With rMS-RPBEl, we obtain for Ni2CuTi5 (Imm2) (remark: doubtful: it includes the strain energy of another functional's geometry) an enthalpy of formation of -0.11 eV per atom.
Calculations on C2H2N4O12 (P2_1/c) with r2SCAN+D3(BJ) (remark: doubtful) yield a hole effective mass (harmonic mean over directions) of 4.001 m_0.
Calculations on Sb2InSn (P4/mmm) (-3% (001) biaxial strain, out-of-plane dimension fixed) with r2SCAN-L yield a mean biaxial stress (tension positive) of -5.359 GPa.
With PBEsol, we obtain for double perovskite Ca2MnWO6 a net magnetization of 0.50 μB per atom.